1. Sr2IrTaO6 in C2/m: r²SCAN shifted to the HSE06 gap onset of direct absorption at 1 per μm 3.56 eV, computed onset above band gap 0.44 eV, onset of direct absorption at 10 per μm 4.35 eV, direct absorption at 589 nm 0.00 per μm, efficiency of an ideal solar cell 0.5 μm thick by direct absorption 1.2 %
2. AlPS4 in I222: r²SCAN+rVV10 shifted to the HSE06 gap onset of direct absorption at 1 per μm 4.16 eV, computed onset above band gap 0.60 eV, onset of direct absorption at 10 per μm 4.99 eV, direct absorption at 589 nm 0.00 per μm, efficiency of an ideal solar cell 0.5 μm thick by direct absorption 0.0 %
3. C8H12CuN2O8S2 in P21/c: r²SCAN+rVV10 shifted to the HSE06 gap onset of direct absorption at 1 per μm 4.40 eV, computed onset above band gap 0.17 eV, onset of direct absorption at 10 per μm 4.46 eV, direct absorption at 589 nm 0.00 per μm, efficiency of an ideal solar cell 0.5 μm thick by direct absorption 0.0 %
4. K2TeO2F4 in I4/m: r²SCAN shifted to the HSE06 gap onset of direct absorption at 1 per μm 5.84 eV, computed onset above band gap 0.41 eV, onset of direct absorption at 10 per μm 6.56 eV, direct absorption at 589 nm 0.00 per μm, efficiency of an ideal solar cell 0.5 μm thick by direct absorption 0.0 %
5. YFeO3 in C2/m: r²SCAN+U shifted to the HSE06 gap onset of direct absorption at 1 per μm 3.37 eV, computed onset above band gap 0.21 eV, onset of direct absorption at 10 per μm 4.35 eV, direct absorption at 589 nm 0.00 per μm, efficiency of an ideal solar cell 0.5 μm thick by direct absorption 1.6 %
6. C6H4F2 in P2_1/c: r²SCAN+rVV10 shifted to the HSE06 gap onset of direct absorption at 1 per μm 5.13 eV, computed onset above band gap 0.13 eV, onset of direct absorption at 10 per μm 5.26 eV, direct absorption at 589 nm 0.00 per μm, efficiency of an ideal solar cell 0.5 μm thick by direct absorption 0.0 %
7. monoclinic SmPO4: r²SCAN shifted to the HSE06 gap (remark: 4f levels left out) onset of direct absorption at 1 per μm 7.82 eV, computed onset above band gap 0.23 eV, onset of direct absorption at 10 per μm 8.09 eV, direct absorption at 589 nm 0.00 per μm, efficiency of an ideal solar cell 0.5 μm thick by direct absorption 0.0 %
8. NaSmCoWO6 in P21: r²SCAN+U shifted to the HSE06 gap (remark: 4f levels left out) onset of direct absorption at 1 per μm 3.75 eV, computed onset above band gap 0.17 eV, onset of direct absorption at 10 per μm 4.16 eV, direct absorption at 589 nm 0.00 per μm, efficiency of an ideal solar cell 0.5 μm thick by direct absorption 0.6 %
9. Mn3Cr(PO4)4 in Pm: r²SCAN+U shifted to the HSE06 gap onset of direct absorption at 1 per μm 3.02 eV, computed onset above band gap 0.22 eV, onset of direct absorption at 10 per μm 4.01 eV, direct absorption at 589 nm 0.00 per μm, efficiency of an ideal solar cell 0.5 μm thick by direct absorption 5.3 %
10. CsTl2YF6 in R-3: r²SCAN shifted to the HSE06 gap onset of direct absorption at 1 per μm 5.88 eV, computed onset above band gap 0.24 eV, onset of direct absorption at 10 per μm 6.00 eV, direct absorption at 589 nm 0.00 per μm, efficiency of an ideal solar cell 0.5 μm thick by direct absorption 0.0 %
11. C8H4O8Pb2 in P-1: r²SCAN+rVV10 shifted to the HSE06 gap onset of direct absorption at 1 per μm 5.07 eV, computed onset above band gap 0.09 eV, onset of direct absorption at 10 per μm 5.29 eV, direct absorption at 589 nm 0.00 per μm, efficiency of an ideal solar cell 0.5 μm thick by direct absorption 0.0 %
12. EuAt2 in P-3m1: r²SCAN+rVV10 shifted to the HSE06 gap onset of direct absorption at 1 per μm 3.00 eV, computed onset above band gap 0.01 eV, onset of direct absorption at 10 per μm 3.04 eV, direct absorption at 589 nm 0.00 per μm, efficiency of an ideal solar cell 0.5 μm thick by direct absorption 4.6 %
13. Rb2AuTaS4 in Fddd: r²SCAN+rVV10 shifted to the HSE06 gap onset of direct absorption at 1 per μm 2.93 eV, computed onset above band gap 0.20 eV, onset of direct absorption at 10 per μm 3.40 eV, direct absorption at 589 nm 0.00 per μm, efficiency of an ideal solar cell 0.5 μm thick by direct absorption 4.9 %
14. C12H12CoN8 in P21/c: r²SCAN+rVV10 shifted to the HSE06 gap onset of direct absorption at 1 per μm 3.55 eV, computed onset above band gap 0.08 eV, onset of direct absorption at 10 per μm 4.73 eV, direct absorption at 589 nm 0.00 per μm, efficiency of an ideal solar cell 0.5 μm thick by direct absorption 0.9 %
15. Li2Cd(CO3)2 in R-3: r²SCAN+rVV10 shifted to the HSE06 gap onset of direct absorption at 1 per μm 6.22 eV, computed onset above band gap 1.01 eV, onset of direct absorption at 10 per μm 6.79 eV, direct absorption at 589 nm 0.00 per μm, efficiency of an ideal solar cell 0.5 μm thick by direct absorption 0.0 %
16. KBiP4O12 in P2_1: r²SCAN shifted to the HSE06 gap onset of direct absorption at 1 per μm 6.65 eV, computed onset above band gap 0.03 eV, onset of direct absorption at 10 per μm 6.73 eV, direct absorption at 589 nm 0.00 per μm, efficiency of an ideal solar cell 0.5 μm thick by direct absorption 0.0 %
17. RbNa2B6O10Br in Pnma: r²SCAN shifted to the HSE06 gap onset of direct absorption at 1 per μm 6.45 eV, computed onset above band gap 0.06 eV, onset of direct absorption at 10 per μm 7.25 eV, direct absorption at 589 nm 0.00 per μm, efficiency of an ideal solar cell 0.5 μm thick by direct absorption 0.0 %
18. RbSiAsS4 in P2_1/m: r²SCAN+rVV10 shifted to the HSE06 gap onset of direct absorption at 1 per μm 3.21 eV, computed onset above band gap 0.28 eV, onset of direct absorption at 10 per μm 3.53 eV, direct absorption at 589 nm 0.00 per μm, efficiency of an ideal solar cell 0.5 μm thick by direct absorption 2.7 %
19. C18H14N2O4S in P-1: r²SCAN+rVV10 shifted to the HSE06 gap onset of direct absorption at 1 per μm 3.98 eV, computed onset above band gap 0.04 eV, onset of direct absorption at 10 per μm 4.05 eV, direct absorption at 589 nm 0.00 per μm, efficiency of an ideal solar cell 0.5 μm thick by direct absorption 0.0 %
20. ordered Rb0.5Na0.5PuCl4 in P2/m: r²SCAN+rVV10 shifted to the HSE06 gap onset of direct absorption at 1 per μm 4.40 eV, computed onset above band gap 0.76 eV, onset of direct absorption at 10 per μm 6.12 eV, direct absorption at 589 nm 0.00 per μm, efficiency of an ideal solar cell 0.5 μm thick by direct absorption 0.0 %
21. Tl2TcBr2Cl4 in I4/mmm: r²SCAN+rVV10 shifted to the HSE06 gap onset of direct absorption at 1 per μm 2.96 eV, computed onset above band gap 0.30 eV, onset of direct absorption at 10 per μm 3.18 eV, direct absorption at 589 nm 0.00 per μm, efficiency of an ideal solar cell 0.5 μm thick by direct absorption 4.7 %
22. Zr2(PO4)2(SO4) in Pc: r²SCAN shifted to the HSE06 gap onset of direct absorption at 1 per μm 6.29 eV, computed onset above band gap 0.06 eV, onset of direct absorption at 10 per μm 6.44 eV, direct absorption at 589 nm 0.00 per μm, efficiency of an ideal solar cell 0.5 μm thick by direct absorption 0.0 %
23. MnFe3Cr2(PO4)6 in P1: r²SCAN+U shifted to the HSE06 gap onset of direct absorption at 1 per μm 3.76 eV, computed onset above band gap 0.80 eV, onset of direct absorption at 10 per μm 4.67 eV, direct absorption at 589 nm 0.00 per μm, efficiency of an ideal solar cell 0.5 μm thick by direct absorption 1.0 %
24. LaAg3P2S8 in C2/c: r²SCAN shifted to the HSE06 gap onset of direct absorption at 1 per μm 3.23 eV, computed onset above band gap 0.19 eV, onset of direct absorption at 10 per μm 3.82 eV, direct absorption at 589 nm 0.00 per μm, efficiency of an ideal solar cell 0.5 μm thick by direct absorption 2.5 %
25. C6H12PON3 in R3m: r²SCAN+rVV10 shifted to the HSE06 gap onset of direct absorption at 1 per μm 5.84 eV, computed onset above band gap 0.40 eV, onset of direct absorption at 10 per μm 7.01 eV, direct absorption at 589 nm 0.00 per μm, efficiency of an ideal solar cell 0.5 μm thick by direct absorption 0.0 %
26. C18H17N3O in P2_1: r²SCAN+rVV10 shifted to the HSE06 gap onset of direct absorption at 1 per μm 3.73 eV, computed onset above band gap 0.02 eV, onset of direct absorption at 10 per μm 3.73 eV, direct absorption at 589 nm 0.00 per μm, efficiency of an ideal solar cell 0.5 μm thick by direct absorption 0.4 %
27. CaSb3O(PO4)3 in P2_1/m: r²SCAN shifted to the HSE06 gap onset of direct absorption at 1 per μm 3.26 eV, computed onset above band gap 0.02 eV, onset of direct absorption at 10 per μm 4.12 eV, direct absorption at 589 nm 0.00 per μm, efficiency of an ideal solar cell 0.5 μm thick by direct absorption 2.3 %
28. C8H14CuO12 in P2_1: r²SCAN+rVV10 shifted to the HSE06 gap onset of direct absorption at 1 per μm 5.17 eV, computed onset above band gap 0.58 eV, onset of direct absorption at 10 per μm 6.00 eV, direct absorption at 589 nm 0.00 per μm, efficiency of an ideal solar cell 0.5 μm thick by direct absorption 0.0 %
29. C18H9BO3 in C2/c: r²SCAN+rVV10 shifted to the HSE06 gap onset of direct absorption at 1 per μm 3.50 eV, computed onset above band gap 0.05 eV, onset of direct absorption at 10 per μm 3.56 eV, direct absorption at 589 nm 0.00 per μm, efficiency of an ideal solar cell 0.5 μm thick by direct absorption 1.2 %
30. Y6PoO12 in R-3: r²SCAN shifted to the HSE06 gap onset of direct absorption at 1 per μm 2.96 eV, computed onset above band gap 0.13 eV, onset of direct absorption at 10 per μm 3.89 eV, direct absorption at 589 nm 0.00 per μm, efficiency of an ideal solar cell 0.5 μm thick by direct absorption 4.6 %
31. Rb2UIBr5 in Cm: r²SCAN+U shifted to the HSE06 gap onset of direct absorption at 1 per μm 3.09 eV, computed onset above band gap 0.14 eV, onset of direct absorption at 10 per μm 4.90 eV, direct absorption at 589 nm 0.00 per μm, efficiency of an ideal solar cell 0.5 μm thick by direct absorption 1.7 %
32. Na2Y2B2TeO10 in P21/c: r²SCAN shifted to the HSE06 gap onset of direct absorption at 1 per μm 5.46 eV, computed onset above band gap 0.42 eV, onset of direct absorption at 10 per μm 5.91 eV, direct absorption at 589 nm 0.00 per μm, efficiency of an ideal solar cell 0.5 μm thick by direct absorption 0.0 %